Computed values

PET-OMat-S (machine-learned potential) gives Cu3AsS4 (space group Pc, no. 7) a transverse wave speed c_T in a polycrystalline solid of 2.068 km s⁻¹ and a θ_D from the mean sound velocity of 261.3 K. As measured, Cu3AsS4 (phase not stated) has a transverse speed of sound of 3.3 km/s (298 K, ultrasound).